- LaSc2Au3 intermetallic (P4/mmm): r²SCAN electrons per atom (filled shells, La 5d) 2.4, band centre from the Fermi level (filled shells, La 5d) -2.08 eV, electrons per atom (filled shells, La 4f) 0.2, band centre from the Fermi level (filled shells, La 4f) -1.83 eV, electrons per atom (filled shells, Sc 3d) 1.8, band centre from the Fermi level (filled shells, Sc 3d) -2.51 eV
- SrZrTeO6 (P-31c): r²SCAN electrons per atom (filled shells, O 2p) 5.0, band centre from the valence band top (filled shells, O 2p) -1.76 eV
- lithium indium diphosphate (P21): r²SCAN electrons per atom (filled shells, In 5s) 0.5, band centre from the valence band top (filled shells, In 5s) -6.14 eV, electrons per atom (filled shells, In 5p) 0.7, band centre from the valence band top (filled shells, In 5p) -4.52 eV, electrons per atom (filled shells, P 3p) 1.1, band centre from the valence band top (filled shells, P 3p) -5.01 eV
- Ca3Mg3In2 intermetallic (P-62m): r²SCAN electrons per atom (filled shells, In 5s) 1.7, band centre from the Fermi level (filled shells, In 5s) -5.41 eV, electrons per atom (filled shells, In 5p) 3.5, band centre from the Fermi level (filled shells, In 5p) -1.53 eV
- Hf2TaRh intermetallic (P4/mmm): r²SCAN electrons per atom (filled shells, Hf 5d) 3.0, band centre from the Fermi level (filled shells, Hf 5d) -2.21 eV, electrons per atom (filled shells, Ta 5d) 4.0, band centre from the Fermi level (filled shells, Ta 5d) -1.62 eV, electrons per atom (filled shells, Rh 4d) 8.3, band centre from the Fermi level (filled shells, Rh 4d) -3.13 eV
- Mn4Ir2GaSi (manganese iridium gallium silicide) (P-4m2): r²SCAN electrons per atom (filled shells, Ga 4p) 2.7, band centre from the Fermi level (filled shells, Ga 4p) -4.14 eV, electrons per atom (filled shells, Si 3p) 3.2, band centre from the Fermi level (filled shells, Si 3p) -4.88 eV
- phase III potassium nitrate: r²SCAN electrons per atom (filled shells, K 3p) 6.0, band centre from the valence band top (filled shells, K 3p) -11.40 eV, electrons per atom (filled shells, N 2p) 1.8, band centre from the valence band top (filled shells, N 2p) -7.76 eV, electrons per atom (filled shells, O 2p) 4.5, band centre from the valence band top (filled shells, O 2p) -3.08 eV
- AlSnTaO6 (aluminum tin tantalum oxide) (P-31c): r²SCAN electrons per atom (filled shells, Ta 5d) 2.3, band centre from the valence band top (filled shells, Ta 5d) -3.84 eV, electrons per atom (filled shells, O 2p) 5.0, band centre from the valence band top (filled shells, O 2p) -2.50 eV
- ScNi6Ge4 (scandium nickel germanide) (P-6m2): r²SCAN electrons per atom (filled shells, Ge 4p) 3.1, band centre from the Fermi level (filled shells, Ge 4p) -4.30 eV
- CaPt2InSn (P21/m): r²SCAN electrons per atom (filled shells, Sn 5s) 1.5, band centre from the Fermi level (filled shells, Sn 5s) -7.93 eV, electrons per atom (filled shells, Sn 5p) 2.9, band centre from the Fermi level (filled shells, Sn 5p) -3.56 eV
- In3Ga4Ge2 (indium gallium germanide) (P-62m): r²SCAN electrons per atom (filled shells, In 5s) 1.3, band centre from the Fermi level (filled shells, In 5s) -4.26 eV, electrons per atom (filled shells, In 5p) 1.5, band centre from the Fermi level (filled shells, In 5p) -4.52 eV, electrons per atom (filled shells, Ga 4s) 1.2, band centre from the Fermi level (filled shells, Ga 4s) -5.42 eV
- Sc4Ta2Al3C3 (scandium tantalum aluminum carbide) (C2/c): r²SCAN electrons per atom (filled shells, Sc 3d) 1.8, band centre from the Fermi level (filled shells, Sc 3d) -2.12 eV, electrons per atom (filled shells, Ta 5d) 3.8, band centre from the Fermi level (filled shells, Ta 5d) -2.89 eV, electrons per atom (filled shells, Al 3p) 2.4, band centre from the Fermi level (filled shells, Al 3p) -2.33 eV